Computed values

r2SCAN+rVV10 predicts that AlCl3 adsorbate on a fluorinated α-Al2O3(0001) slab, 15.3 bridging F atoms/nm² (molecular adsorption, coverage 0.73 nm⁻²) has a smallest interatomic distance between non-bonded adsorbate Al and surface F atoms of 2.62 Å and a largest-magnitude change in Al-Cl bond length on adsorption (signed) of 0.008 Å.